Relaxed structures from a DFT study of interstitial H near the interface of amorphous HfO2 on monolayer WS2

They can include metastable forms and reference structures, such as a clean host or a free molecule. Learned potentials proposed many of the starting structures, and made any amorphous part.

A periodic cell (H17Hf92O192S64W32, net moment 1 μB), relaxed in HSE06+D3(BJ):
397
Lattice="12.6809 10.9819 0 -12.6808 10.9819 0 0 0 19.6542" pbc="T T T"
H 0.605 10.216 0.363
S -0.227 9.688 1.356
S 1.251 1.372 1.536
S -3.497 4.109 1.54
S -0.331 4.11 1.532
S 2.828 4.107 1.542
S 1.253 6.846 1.496
S -5.1 6.864 1.532
S -1.927 6.867 1.525
S 4.41 6.875 1.532
S 7.588 6.866 1.51
S -9.836 9.622 1.529
S 2.873 9.631 1.504
S 6.007 9.622 1.539
S 9.18 9.631 1.538
S -8.271 12.356 1.536
S -5.098 12.351 1.524
S -1.924 12.37 1.538
S 1.272 12.38 1.524
S 4.42 12.365 1.532
S 7.586 12.358 1.526
S -6.683 15.094 1.519
S -3.495 15.091 1.527
S -0.322 15.097 1.527
S 5.999 15.099 1.534
S -1.911 17.837 1.505
S 1.261 17.844 1.522
S -0.319 20.604 1.505
S -6.684 9.616 1.551
S -3.502 9.613 1.561
S 10.77 12.364 1.554
S 2.836 15.101 1.552
S 4.406 17.859 1.553
W 1.266 8.702 3.01
W -0.315 11.44 3.044
W -1.9 19.671 3.048
W -0.327 0.449 3.086
W -1.913 3.214 3.099
W 1.249 3.198 3.096
W -6.68 5.949 3.084
W -3.515 5.943 3.078
W -0.331 5.955 3.063
W 2.833 5.95 3.07
W 6.004 5.95 3.064
W -8.266 8.703 3.096
W -5.111 8.689 3.088
W -1.942 8.664 3.117
W 4.425 8.701 3.078
W 7.584 8.69 3.068
W -9.852 11.445 3.093
W -6.683 11.444 3.089
W -3.512 11.447 3.079
W 2.837 11.447 3.081
W 6.002 11.444 3.086
W 9.168 11.45 3.083
W -8.261 14.186 3.084
W -5.094 14.188 3.066
W -1.91 14.196 3.086
W 1.253 14.187 3.098
W 4.422 14.186 3.093
W 7.586 14.186 3.078
W -3.508 16.933 3.058
W -0.327 16.931 3.068
W 2.834 16.933 3.092
W 1.255 19.676 3.065
S 1.239 1.365 4.64
S -3.514 4.122 4.638
S -0.325 4.143 4.635
S 2.843 4.129 4.636
S -1.93 6.836 4.63
S -5.096 6.861 4.632
S 1.256 6.885 4.599
S 4.423 6.864 4.62
S 7.59 6.863 4.613
S -9.857 9.608 4.637
S -3.523 9.595 4.614
S -0.309 9.593 4.56
S 2.819 9.599 4.61
S 6.009 9.606 4.637
S 9.185 9.583 4.585
S -1.918 12.347 4.617
S 1.236 12.337 4.625
S -8.264 12.362 4.642
S -5.097 12.368 4.63
S 4.417 12.352 4.642
S 7.581 12.36 4.637
S 10.753 12.35 4.637
S -6.671 15.11 4.62
S -3.51 15.111 4.621
S -0.331 15.118 4.635
S 2.843 15.103 4.649
S 6.009 15.104 4.634
S -1.927 17.845 4.598
S 4.422 17.848 4.641
S 1.25 17.851 4.628
S -0.324 20.569 4.604
S -6.682 9.615 4.651
H -3.68 10.121 6.699
H 9.021 10.111 6.696
H -1.413 7.433 6.963
H -1.421 18.416 6.972
H -3.677 3.408 7.16
O -10.205 13.016 7.236
O 2.474 13.017 7.234
H -3.675 14.388 7.159
O -0.634 2.574 7.349
O -0.802 10.655 7.269
O 11.882 10.663 7.279
O -0.635 13.554 7.347
O -0.546 7.519 7.369
O -3.544 10.786 7.378
O 9.141 10.783 7.371
O -0.552 18.501 7.371
H -6.388 16.414 7.466
H 6.289 16.413 7.47
O 1.591 4.769 7.634
O -5.964 6.294 7.58
O 6.721 6.295 7.576
Hf -1.967 12.175 7.561
Hf 10.712 12.18 7.564
O 1.59 15.751 7.634
O 3.628 6.623 7.666
O 3.625 17.605 7.669
O -8.385 9.801 7.842
O 4.297 9.803 7.838
O -7.36 14.871 7.821
O 5.32 14.871 7.823
O -3.742 13.797 7.922
O 8.938 13.799 7.924
O -10.786 9.784 7.975
O 1.896 9.784 7.974
Hf 1.034 2.861 8.347
Hf 3.59 4.735 8.309
Hf -9.597 11.509 8.335
Hf 3.084 11.509 8.332
O -7.518 12.079 8.275
O 5.162 12.081 8.276
Hf 1.032 13.843 8.346
Hf 3.588 15.716 8.311
O -1.683 5.011 8.355
Hf -0.039 9.291 8.415
O -1.684 15.992 8.353
Hf -0.04 20.273 8.418
O -5.128 8.982 8.507
O 7.552 8.984 8.504
Hf 0.095 5.827 8.583
Hf -9.442 8.233 8.649
Hf 3.24 8.233 8.646
Hf 0.094 16.809 8.584
Hf -6.101 13.579 8.682
Hf 6.579 13.58 8.684
Hf -6.714 10.219 8.865
Hf 5.967 10.22 8.864
O 1.28 7.527 9.075
O 1.278 18.51 9.076
O 1.048 1.126 9.317
Hf -5.484 7.052 9.283
Hf 7.196 7.054 9.28
O -5.193 11.66 9.274
O 7.488 11.662 9.271
O 1.048 12.107 9.315
O -1.983 8.838 9.424
Hf -3.585 10.054 9.426
Hf 9.093 10.056 9.425
O -1.985 19.822 9.424
O -3.584 6.429 9.457
O -2.222 11.698 9.458
O 10.454 11.701 9.46
O -3.585 17.411 9.455
O 2.958 3.21 9.604
Hf -3.073 4.406 9.624
O -7.391 8.086 9.591
O 5.29 8.088 9.588
O 2.955 14.193 9.605
O -5.197 15.361 9.587
Hf -3.072 15.387 9.624
O 7.482 15.363 9.589
O 0.55 4.259 9.897
O 0.549 15.242 9.897
O 3.715 5.534 10.198
O 3.715 16.516 10.2
O -9.52 11.16 10.34
O 3.164 11.16 10.338
O 0.436 9.714 10.369
O 0.434 20.696 10.37
O -0.482 6.546 10.471
O -6.731 13.521 10.548
O -0.482 17.529 10.471
O -1.581 3.192 10.605
O 5.948 13.523 10.551
O -1.581 14.174 10.605
O 3.054 8.286 10.767
O -6.899 10.566 10.797
O 5.785 10.566 10.797
O 3.052 19.267 10.769
O -4.231 8.535 10.877
O 8.448 8.536 10.873
Hf -2.464 7.348 10.958
Hf -2.466 18.33 10.956
O -6.194 6.217 11.102
O 6.486 6.216 11.098
O -4.131 13.621 11.052
O 8.548 13.623 11.053
Hf 0.876 7.954 11.192
Hf -11.511 11.51 11.206
Hf 1.173 11.509 11.205
Hf 0.875 18.936 11.194
Hf 4.615 6.98 11.31
O -3.806 10.922 11.335
O 8.872 10.924 11.334
Hf -2.377 12.547 11.343
Hf 10.301 12.549 11.345
Hf 4.615 17.961 11.312
O -2.419 5.342 11.394
Hf -5.58 12.044 11.448
O -2.419 16.324 11.392
Hf 2.97 3.98 11.482
Hf 7.099 12.046 11.452
Hf 2.971 14.962 11.484
Hf -0.479 4.668 11.649
Hf -5.826 15.137 11.582
Hf 6.856 15.139 11.586
Hf -0.479 15.651 11.65
Hf -8.643 10.195 11.88
Hf 4.041 10.196 11.88
O 1.524 5.392 11.986
O 1.524 16.373 11.988
O 1.807 2.295 12.119
O -1.04 8.262 12.144
O 1.809 13.277 12.119
O -1.041 19.243 12.144
O -0.637 0.769 12.217
O -0.634 11.75 12.216
O -7.777 15.212 12.321
O 4.905 15.216 12.324
O -7.464 8.598 12.511
O 5.219 8.598 12.509
O -10.61 10.231 12.5
O 2.075 10.234 12.5
Hf -4.402 9.297 12.787
Hf 8.276 9.297 12.785
O -3.389 7.398 13.018
O 1.534 7.873 13.041
O -3.392 18.379 13.013
O 1.53 18.853 13.044
O -4.479 4.685 13.07
O -8.126 11.618 13.065
O 4.562 11.62 13.063
O -5.807 13.409 13.07
O 6.875 13.413 13.072
O -4.478 15.662 13.064
O 3.779 6.532 13.155
O -5.543 10.866 13.195
O 7.141 10.869 13.199
O 3.778 17.515 13.158
O -2.859 12.678 13.324
O 9.82 12.681 13.325
O -0.358 3.584 13.386
O -0.358 14.563 13.387
O 9.967 9.831 13.546
O -2.714 9.831 13.553
O 2.807 4.019 13.708
O -0.471 6.155 13.678
O 2.808 15.001 13.709
O -0.473 17.135 13.675
Hf 1.807 6.066 13.999
Hf 1.804 17.047 14.003
Hf -1.606 7.947 14.078
Hf -1.611 18.928 14.074
Hf 1.343 2.597 14.161
O -6.635 5.962 14.226
O 6.045 5.957 14.22
Hf -1.481 11.346 14.154
Hf 11.196 11.346 14.156
Hf 1.345 13.579 14.161
Hf -4.123 14.004 14.307
Hf 8.558 14.01 14.311
Hf -4.601 6.296 14.433
Hf -7.646 7.742 14.352
Hf 5.04 7.741 14.352
O -5.48 8.319 14.416
O 7.2 8.317 14.412
Hf 1.628 9.444 14.396
Hf -4.603 17.273 14.425
Hf 1.621 20.425 14.398
Hf 4.662 4.473 14.468
O -0.404 9.593 14.548
Hf -6.763 11.883 14.461
Hf 5.92 11.885 14.466
Hf 4.662 15.458 14.472
O -0.412 20.571 14.554
O -10.958 11.517 14.686
O 1.731 11.52 14.686
O -9.107 9.096 14.856
O 3.581 9.098 14.854
Hf -1.089 4.787 15.195
O -2.653 6.19 15.166
O -7.866 13.49 15.164
O 4.815 13.493 15.167
Hf -1.092 15.767 15.194
O -2.657 17.168 15.157
O 0.966 4.555 15.339
O 0.964 15.538 15.34
O -0.218 1.761 15.365
O 1.377 7.533 15.383
O -0.214 12.738 15.37
O 1.37 18.513 15.389
O -2.47 3.281 15.478
O -4.836 4.548 15.547
O 3.464 5.836 15.491
O -2.469 14.259 15.476
O -4.838 15.522 15.539
O 3.458 16.817 15.494
O -5.132 12.772 15.56
O 7.545 12.782 15.563
O -6.957 10.305 15.68
O 5.729 10.31 15.687
O -2.462 11.52 15.836
O 10.208 11.524 15.832
O -2.672 8.708 15.909
O 9.977 8.71 15.901
O 2.288 2.586 16.125
O 2.29 13.572 16.127
O -7.43 7.808 16.384
O 5.263 7.812 16.381
O -0.658 6.518 16.464
O 7.872 6.948 16.506
O -4.807 6.963 16.518
O -0.67 17.504 16.46
Hf -5.613 8.912 16.599
Hf 7.085 8.908 16.602
O -7.368 15.498 16.621
O 5.312 15.503 16.624
O -11.015 9.668 16.657
O 1.675 9.669 16.658
Hf -11.376 11.701 16.731
Hf 1.313 11.703 16.729
Hf -8.778 9.504 16.866
Hf 3.915 9.507 16.863
Hf -1.433 2.087 17.055
Hf -2.457 7.118 17.15
Hf -1.429 13.068 17.057
Hf -8.423 13.431 17.122
Hf 4.259 13.439 17.125
Hf -2.476 18.099 17.138
O -0.821 4.072 17.177
O -4.576 10.508 17.19
O 8.101 10.522 17.189
O -0.823 15.054 17.177
Hf 1.254 3.976 17.308
Hf 0.872 7.713 17.261
O -9.322 11.511 17.321
O 3.363 11.515 17.323
Hf 1.253 14.962 17.309
Hf 0.855 18.7 17.264
Hf -5.454 5.085 17.361
Hf -2.386 10.182 17.373
Hf 10.286 10.184 17.37
O 12.092 11.112 17.432
Hf -5.453 16.057 17.354
Hf 3.831 5.978 17.466
O -0.579 11.111 17.453
Hf -4.91 12.533 17.526
Hf 7.769 12.542 17.53
Hf 3.826 16.967 17.468
O 3.088 7.909 17.82
O 3.078 18.893 17.825
O 1.675 5.909 17.87
O -6.855 12.543 17.941
O 5.825 12.552 17.947
O 1.662 16.897 17.871
O 0.579 2.209 18.029
O -0.992 8.455 17.966
O 0.583 13.192 18.03
O -1.031 19.439 17.953
O 3.279 3.987 18.065
O 3.275 14.976 18.068
O -3.482 5.66 18.248
O -7.024 9.463 18.157
O 5.667 9.456 18.159
O -2.915 12.259 18.207
O 9.764 12.265 18.208
O -4.842 14.415 18.158
O 7.835 14.425 18.166
O -3.487 16.64 18.249
O -3.604 8.528 18.317
O 9.024 8.521 18.293
O -6.996 6.088 18.549
O 5.692 6.087 18.542
H -6.846 10.342 18.514
H 5.849 10.334 18.516
H -3.114 4.873 18.655
H -3.114 15.855 18.655
H -6.833 6.855 19.102
H 5.856 6.866 19.078
H 8.929 8.402 19.238
H -3.669 8.423 19.267

A periodic cell (H17Hf92O192S64W32, charge -1), relaxed in HSE06+D3(BJ):
397
Lattice="12.6809 10.9819 0 -12.6808 10.9819 0 0 0 19.6542" pbc="T T T"
S 1.313 1.309 1.547
S -3.433 4.043 1.528
S -0.258 4.046 1.539
S -5.039 6.797 1.516
S -1.845 6.787 1.508
S 1.325 6.791 1.53
S 7.636 6.799 1.518
S -0.251 9.544 1.499
S 2.893 9.542 1.526
S 6.05 9.547 1.55
S -9.777 9.557 1.535
S -6.627 9.55 1.547
S -3.438 9.557 1.532
S 9.235 9.561 1.543
S -8.216 12.294 1.546
S -5.043 12.289 1.52
S -1.848 12.289 1.546
S 1.31 12.283 1.538
S 4.465 12.287 1.539
S 7.639 12.288 1.522
S -6.633 15.034 1.531
S -3.437 15.024 1.526
S -0.263 15.024 1.529
S 6.052 15.031 1.526
S -1.854 17.771 1.506
S 1.318 17.777 1.526
S -0.259 20.537 1.511
S 2.887 4.052 1.568
S 4.454 6.805 1.562
S 10.831 12.296 1.552
S 2.888 15.027 1.554
S 4.46 17.792 1.554
W -1.836 8.624 3.049
W -0.268 0.383 3.091
W -1.852 3.149 3.093
W 1.309 3.131 3.114
W -6.618 5.884 3.076
W -3.449 5.885 3.059
W -0.261 5.883 3.079
W 2.889 5.882 3.115
W 6.062 5.884 3.082
W -8.203 8.634 3.098
W -5.039 8.623 3.07
W 1.311 8.62 3.068
W 4.472 8.633 3.101
W 7.639 8.623 3.075
W -9.792 11.376 3.103
W -6.623 11.377 3.089
W -3.456 11.382 3.074
W -0.27 11.356 3.087
W 2.886 11.369 3.095
W 6.057 11.377 3.088
W 9.225 11.385 3.081
W -8.202 14.119 3.102
W -5.036 14.122 3.067
W -1.853 14.127 3.087
W 1.308 14.111 3.101
W 4.478 14.117 3.092
W 7.646 14.123 3.067
W -3.451 16.866 3.058
W -0.269 16.862 3.07
W 2.892 16.862 3.094
W -1.842 19.604 3.052
W 1.315 19.608 3.071
S -3.454 4.066 4.623
S -0.275 4.071 4.645
S -5.027 6.799 4.617
S -1.868 6.799 4.6
S 1.307 6.804 4.648
S 4.49 6.8 4.647
S 7.655 6.798 4.621
S -9.794 9.535 4.643
S -6.607 9.543 4.643
S -3.435 9.52 4.583
S -0.266 9.52 4.612
S 2.881 9.536 4.642
S 6.068 9.545 4.646
S 9.243 9.521 4.588
S -5.038 12.299 4.628
S -1.873 12.285 4.628
S 1.296 12.272 4.64
S 4.474 12.287 4.644
S 7.639 12.302 4.63
S 10.807 12.289 4.633
S -6.605 15.04 4.631
S -3.452 15.045 4.62
S -0.274 15.05 4.635
S 2.901 15.033 4.65
S 6.071 15.04 4.626
S -1.869 17.776 4.599
S 1.308 17.781 4.632
S 4.487 17.777 4.638
S -0.266 20.503 4.61
S 1.295 1.291 4.65
S 2.903 4.051 4.665
S -8.201 12.287 4.651
H -3.652 10.098 6.689
H 9.03 10.103 6.691
H -1.424 7.438 6.975
H -1.428 18.414 6.974
H -3.68 3.406 7.161
O -10.211 13.023 7.244
O 2.467 13.008 7.247
H -3.679 14.386 7.155
O -0.796 10.649 7.29
O 11.879 10.658 7.275
O -0.636 2.571 7.358
O -0.56 7.516 7.386
O -3.543 10.775 7.361
O 9.136 10.78 7.364
O -0.638 13.549 7.356
O -0.558 18.498 7.371
H 6.281 5.438 7.463
H 6.284 16.417 7.468
O 1.577 4.769 7.636
O -5.971 6.298 7.577
O 6.709 6.301 7.572
Hf -1.967 12.166 7.558
Hf 10.71 12.176 7.561
O 1.583 15.743 7.634
O 3.615 6.628 7.654
O 3.616 17.604 7.663
O -8.392 9.802 7.836
O 4.286 9.799 7.848
O -7.37 14.876 7.816
O 5.311 14.87 7.819
O -3.752 13.799 7.92
O 8.931 13.795 7.922
O -10.792 9.783 7.971
O 1.889 9.775 7.992
Hf 3.578 4.741 8.302
Hf -9.605 11.507 8.333
Hf 3.074 11.5 8.347
O -7.529 12.082 8.271
O 5.152 12.079 8.282
Hf 3.58 15.715 8.31
Hf 1.03 2.864 8.359
O -1.691 4.999 8.363
Hf -0.042 9.282 8.443
Hf 1.027 13.834 8.36
O -1.691 15.99 8.354
Hf -0.046 20.271 8.42
O -5.139 8.985 8.499
O 7.542 8.985 8.502
Hf 0.083 5.825 8.588
Hf -9.448 8.232 8.646
Hf 0.087 16.805 8.581
Hf 3.235 8.225 8.661
Hf -6.11 13.584 8.677
Hf 6.57 13.578 8.682
Hf -6.722 10.223 8.86
Hf 5.956 10.218 8.87
O 1.275 7.515 9.084
O 1.272 18.508 9.07
O 1.044 1.125 9.319
Hf -5.495 7.057 9.282
Hf 7.185 7.055 9.279
O -5.203 11.664 9.258
O 7.481 11.661 9.267
O 1.043 12.099 9.331
O -1.997 8.846 9.433
Hf -3.6 10.06 9.422
Hf 9.084 10.059 9.421
O -1.991 19.826 9.419
O -3.595 6.428 9.459
O -2.236 11.7 9.454
O 10.451 11.701 9.456
O -3.594 17.413 9.452
O 2.95 3.227 9.607
Hf -3.085 4.404 9.635
O -7.401 8.089 9.586
O 5.279 8.085 9.59
O 2.949 14.193 9.608
O -5.212 15.37 9.582
Hf -3.085 15.387 9.624
O 7.471 15.364 9.586
O 0.559 4.265 9.92
O 0.545 15.242 9.9
O 3.686 5.562 10.183
O 3.706 16.519 10.196
O -9.522 11.164 10.335
O 0.438 9.692 10.395
O 3.158 11.153 10.351
O 0.435 20.698 10.37
O -0.51 6.549 10.463
O -6.744 13.528 10.54
O 5.94 13.524 10.548
O -0.493 17.532 10.464
O -1.583 3.196 10.61
O -1.59 14.178 10.603
O 3.043 8.284 10.786
O -6.899 10.569 10.793
O 5.779 10.567 10.8
O 3.043 19.269 10.765
O -4.251 8.544 10.869
O 8.442 8.542 10.866
Hf -2.481 7.354 10.962
O -4.142 13.628 11.037
O 8.546 13.627 11.043
Hf -2.474 18.333 10.953
O -6.205 6.22 11.098
O 6.48 6.223 11.095
Hf 0.874 7.919 11.215
Hf -11.513 11.519 11.212
Hf 1.168 11.495 11.226
Hf 0.868 18.934 11.191
Hf 4.604 6.977 11.324
O -3.825 10.932 11.325
O 8.866 10.93 11.328
Hf -2.388 12.551 11.34
Hf 10.297 12.55 11.343
Hf 4.603 17.963 11.314
O -2.432 5.345 11.402
Hf -5.593 12.058 11.448
O -2.428 16.327 11.389
Hf 2.919 4.024 11.477
Hf 7.088 12.048 11.45
Hf 2.956 14.965 11.486
Hf -5.849 15.147 11.577
Hf 6.842 15.141 11.584
Hf -0.488 15.657 11.649
Hf -0.494 4.679 11.661
Hf -8.645 10.201 11.877
Hf 4.03 10.199 11.901
O 1.491 5.462 11.99
O 1.516 16.387 11.981
O 1.785 2.318 12.115
O 1.801 13.279 12.124
O -1.047 19.249 12.137
O -0.641 0.771 12.214
O -1.051 8.246 12.152
O -0.645 11.756 12.214
O 4.871 4.268 12.296
O 4.891 15.218 12.319
O -7.471 8.604 12.503
O 5.229 8.605 12.497
O -10.607 10.247 12.502
O 2.079 10.253 12.534
Hf -4.417 9.312 12.782
Hf 8.275 9.307 12.778
O -3.412 7.413 13.005
O 4.576 11.644 13.048
O -3.392 18.388 13
O 1.521 18.869 13.041
O -4.487 4.691 13.056
O 1.504 7.901 13.072
O -8.123 11.629 13.051
O -5.825 13.434 13.055
O 6.876 13.424 13.065
O -4.491 15.675 13.05
O 3.759 6.562 13.166
O -5.544 10.891 13.201
O 7.146 10.881 13.199
O 3.766 17.526 13.155
O -2.87 12.697 13.314
O 9.824 12.691 13.323
O -0.364 3.612 13.395
O -0.364 14.577 13.381
O 9.966 9.84 13.541
O -2.717 9.853 13.517
O 2.778 4.048 13.7
O -0.483 6.19 13.732
O 2.795 15.011 13.708
O -0.478 17.145 13.663
Hf 1.798 17.06 13.998
Hf 1.781 6.116 14.059
Hf -1.638 7.969 14.081
Hf -1.615 18.937 14.07
Hf 1.325 2.625 14.166
O -6.652 5.966 14.211
O 6.035 5.969 14.206
Hf -1.488 11.362 14.157
Hf 11.195 11.355 14.16
Hf 1.334 13.582 14.168
Hf 5.039 7.764 14.345
Hf -4.136 14.024 14.298
Hf 8.562 14.023 14.306
Hf -4.622 6.303 14.415
Hf -7.644 7.757 14.354
O -5.502 8.328 14.399
O 7.208 8.33 14.393
Hf -4.612 17.285 14.412
Hf 1.62 20.44 14.397
Hf 4.64 4.492 14.458
Hf 1.609 9.433 14.45
Hf -6.776 11.899 14.467
Hf 5.923 11.905 14.463
Hf 4.648 15.466 14.471
O -0.441 9.598 14.578
O -0.416 20.578 14.553
O -10.97 11.534 14.681
O 1.696 11.527 14.706
O -9.108 9.111 14.848
O 3.594 9.137 14.84
O -7.892 13.506 15.147
O -2.664 17.182 15.143
O -2.679 6.215 15.154
O 4.802 13.501 15.166
Hf -1.098 15.779 15.183
Hf -1.106 4.835 15.25
O 0.956 15.553 15.338
O -0.229 1.773 15.366
O 0.946 4.577 15.365
O 1.395 7.55 15.445
O -0.237 12.776 15.358
O 1.373 18.526 15.383
O -2.473 3.307 15.484
O -4.855 4.546 15.53
O 3.458 5.835 15.495
O -2.488 14.288 15.466
O -4.85 15.543 15.532
O 3.451 16.831 15.491
O -5.163 12.817 15.553
O 7.549 12.795 15.556
O -6.969 10.33 15.686
O 5.748 10.342 15.687
O 10.201 11.537 15.831
O -2.5 11.562 15.811
O -2.843 8.743 15.872
O 9.963 8.727 15.898
O 2.272 2.607 16.127
O 2.272 13.582 16.13
O 5.305 7.846 16.347
O -7.419 7.833 16.38
O -0.678 17.533 16.433
O -4.848 6.932 16.477
O 7.879 6.964 16.491
O -0.731 6.555 16.552
Hf -5.584 8.92 16.612
Hf 7.099 8.927 16.585
O -7.382 15.497 16.621
O 5.294 15.512 16.617
O -11.017 9.68 16.651
O 1.672 9.688 16.663
Hf -11.379 11.715 16.729
Hf 1.291 11.707 16.749
Hf -8.767 9.523 16.86
Hf 3.922 9.513 16.863
Hf -1.451 13.088 17.047
Hf -1.435 2.099 17.061
Hf -2.567 7.16 17.134
Hf 4.24 13.438 17.125
Hf -8.437 13.456 17.116
Hf -2.487 18.109 17.127
O -0.833 4.08 17.208
O 8.107 10.542 17.199
O -4.616 10.585 17.164
O -0.838 15.079 17.169
Hf 1.243 3.996 17.329
Hf -5.476 5.081 17.347
Hf -2.456 10.213 17.35
O -9.328 11.526 17.314
O 3.354 11.533 17.333
Hf 1.236 14.972 17.308
Hf -5.477 16.089 17.344
Hf 0.849 18.717 17.254
Hf 0.801 7.78 17.414
Hf 10.28 10.196 17.37
O -0.624 11.138 17.404
O 12.088 11.118 17.427
Hf 3.8 5.989 17.471
Hf -4.934 12.585 17.522
Hf 7.766 12.554 17.524
Hf 3.811 16.975 17.465
O 3.171 7.901 17.769
O 3.079 18.903 17.814
O 1.661 5.926 17.87
O -1.248 8.545 17.93
O 5.822 12.576 17.942
O 1.647 16.912 17.866
O 0.572 2.211 18.034
O -6.874 12.575 17.95
O 0.557 13.211 18.035
O -1.039 19.446 17.95
O 3.261 3.983 18.084
O 3.26 14.988 18.065
O -3.882 8.532 18.237
O -7.023 9.485 18.158
O 5.687 9.461 18.154
O -2.943 12.304 18.2
O 9.764 12.277 18.213
O 7.84 14.434 18.16
O -4.871 14.463 18.175
O -3.498 16.661 18.245
O -3.538 5.693 18.27
O 9.015 8.53 18.283
O -7.007 6.096 18.54
O 5.679 6.122 18.531
H 5.872 10.331 18.525
H -6.843 10.37 18.497
H -3.139 15.868 18.649
H -3.153 4.915 18.679
H 5.827 6.937 19.015
H -6.84 6.876 19.072
H 1.055 8.421 19.214
H 8.912 8.409 19.228
H -4.014 8.454 19.182
